(CH3)3CNH(ads) on Mo(111) | rev-vdW-DF2 (remark: this method missed its lab check) | E_f [CH4(g)/NH3(g)/H2(g) reference] 1.00 eV
O at an interstitial site in amorphous In-Zn oxide (In:Zn = 1:3 at. ratio), at a site where it rests at charge 0 as a peroxide ion, with O bonded to Zn at 1.98 Å, Zn at 2.04 Å, Zn at 2.42 Å, and O bonded to Zn at 1.98 Å, Zn at 2.04 Å, Fermi level at the conduction band minimum, against ½O2 | r2SCAN meta-GGA (remark: a learned potential made the glass; not checked against measurements, and a related check on crystals missed; one site in one model) | defect formation energy E^f[X^q] for q = 0 0.49 eV | defect formation energy E^f[X^q] for q = -2 0.09 eV
C2 on the Mo/Si-terminated (110) surface of tetragonal MoSi2 | r2SCAN+rVV10//rev-vdW-DF2 (remark: the same calculation in rev-vdW-DF2 missed its lab check) | formation energy referenced to gas-phase CH4 and H2 3.39 eV
Cl_O in amorphous In-Ga-Zn-O (In:Ga:Zn = 2:1:2), O site, original bond lengths Ga–O 1.94 Å, Zn–O 1.98 and 1.99 Å, In–O 2.22 Å, EF at the CBM, referenced to ½Cl2 and ½O2 | r2SCAN meta-GGA (remark: a learned potential made the glass; not checked against measurements; one site in one model) | defect formation energy E^f[X^q] for q = +1 1.73 eV
oxygen vacancy near the a-Al2O3/a-InGa3Zn2O8 interface, at a depth of 2.6 Å in amorphous InGa3Zn2O8 from interface 1, with 1 Ga and 2 Zn nearest neighbors, EF = E_VBM of a-InGa3Zn2O8, relative to molecular O2 | r2SCAN meta-GGA (remark: one site in one model; includes a wider rearrangement of the stack; not converged with the cell's size; a lower structure may be missing; not checked against measurements) | E^f (q = +2) -0.02 eV
hydrogen interstitial in low-density a-InGaZnO4 with a density of 5.53 g cm⁻³, mean of 5 sites, hydroxyl O bonded to 2 In + 1 Zn, EF = E_CBM, relative to ½H2 | HSE06 hybrid DFT (remark: a learned potential made the glass; not checked against measurements) | defect formation energy E^f[X^q] for q = +1 -0.58 eV
OC(O)C(O)CC(O)O adsorbed on Cu(111) | RPBE//rev-vdW-DF2 (remark: the same calculation in rev-vdW-DF2 missed its lab check) | E_f [H2O(g)/CH4(g)/H2(g) reference] 11.34 eV
NHN(ads) on Ru(10-11) | optB88-vdW//rev-vdW-DF2 (remark: the same calculation in rev-vdW-DF2 missed its lab check) | formation energy referenced to gas-phase NH3 and H2 0.38 eV
interstitially incorporated N2 molecule in amorphous indium-gallium oxide (In:Ga molar ratio of 2:1), site adjoining a void, optimized at q = 0 to molecular N2, one N with no M–N bond, the other with a 2.35 Å bond to In, εF at the CBM, chemical potential from N2 gas | HISS (remark: a learned potential made the glass; not checked against measurements; without dispersion; one site in one model) | defect formation energy E^f[X^q] for q = 0 1.22 eV
CH2CH2CHC adsorbed on Rh(211) | RPBE//rev-vdW-DF2 (remark: the same calculation in rev-vdW-DF2 missed its lab check) | formation energy referenced to gas-phase CH4 and H2 4.47 eV
cyclo[CH2CH2CH2CH2CH] adsorbed on Si-terminated ZrSi2(021) (axes c < a < b) | RPBE//rev-vdW-DF2 (remark: the same calculation in rev-vdW-DF2 missed its lab check) | formation energy referenced to gas-phase CH4 and H2 4.41 eV
CH2CH/RuSi(110) (CsCl-type, Ru/Si-terminated) | rev-vdW-DF2 (remark: this method missed its lab check) | formation energy referenced to gas-phase CH4 and H2 1.90 eV
SiI adsorbed on the Si-terminated C54-TiSi2(111) surface precovered with 17.6 Si atoms/nm², surface cell area 1.36 nm² | r2SCAN+rVV10//rev-vdW-DF2 (remark: the same calculation in rev-vdW-DF2 missed its lab check on clean surfaces; the surface itself rearranges; the layer rearranges into a lower form than its reference; the layer has a lower arrangement that the search missed; the search may have missed a lower arrangement of the layer) | E_f [SiH4(g)/HI(g)/H2(g) reference] -1.76 eV | shift in adsorption energy vs. the clean surface (positive if weaker) -0.74 eV
Mo(NH)Cl2 on Mo/N-terminated β-Mo2N(001) | optB88-vdW//rev-vdW-DF2 (remark: the same calculation in rev-vdW-DF2 missed its lab check) | formation energy relative to Mo(s), HCl(g), NH3(g) and H2(g) -3.55 eV
adsorbed cyclo-C(CH2CH3)CH2CH2CHCH on the (0001) surface of cobalt | r2SCAN+rVV10//rev-vdW-DF2 (remark: the same calculation in rev-vdW-DF2 missed its lab check) | formation energy referenced to gas-phase CH4 and H2 5.88 eV
HfCp(NH) adsorbed on Hf/N-terminated HfN(100) | optB88-vdW//rev-vdW-DF2 (remark: the same calculation in rev-vdW-DF2 missed its lab check; the program warned about an electronic state) | formation energy relative to Hf(s), CH4(g), NH3(g) and H2(g) 2.72 eV
adsorbed SiH3SiHSiH3 on the Ni/Si-terminated (111) surface of NiSi at a cyclopentadienyl precoverage of 1.9 nm⁻², surface cell area 1.54 nm² | rev-vdW-DF2 (remark: this method missed its lab check on clean surfaces) | formation energy referenced to gas-phase SiH4 and H2 -1.24 eV
molecular N2 trapped interstitially in an amorphous In/Ga/Zn oxide, In:Ga:Zn = 4:2:3, void-adjacent site where it sits as molecular N2 in charge state 0, neither N bonded to a metal, EF at the CBM, relative to N2 gas | HISS (remark: a learned potential made the glass; not checked against measurements; without dispersion; one site in one model) | defect formation energy E^f[X^q] for q = 0 2.27 eV
Nb(CH3) adspecies on the Si termination of NbSi2(10-12) | RPBE//rev-vdW-DF2 (remark: the same calculation in rev-vdW-DF2 missed its lab check) | formation energy relative to Nb(s), CH4(g) and H2(g) 0.34 eV
surface-bound SiN on PtSi (011) in the b < a < c axis setting, Si-terminated | r2SCAN+rVV10//rev-vdW-DF2 (remark: the same calculation in rev-vdW-DF2 missed its lab check) | E_f [NH3(g)/SiH4(g)/H2(g) reference] 0.64 eV
TiCl2 adsorbed on Al-terminated γ-TiAl(110) | RPBE//rev-vdW-DF2 (remark: the same calculation in rev-vdW-DF2 missed its lab check; may include the slab's own magnetism) | formation energy relative to Ti(s), HCl(g) and H2(g) -3.30 eV
WF2 adsorbed on W(110) | r2SCAN+rVV10//rev-vdW-DF2 (remark: the same calculation in rev-vdW-DF2 missed its lab check) | formation energy relative to W(s), HF(g) and H2(g) -2.19 eV
CoCl adspecies on the Si termination of CoSi2(111) | optB88-vdW//rev-vdW-DF2 (remark: the same calculation in rev-vdW-DF2 missed its lab check) | formation energy relative to Co(s), HCl(g) and H2(g) -1.18 eV
TiCl2/TiSi(210) adsorption system (Si-terminated surface, crystal axes chosen so that b < c < a) | rev-vdW-DF2 (remark: this method missed its lab check) | formation energy relative to Ti(s), HCl(g) and H2(g) -4.00 eV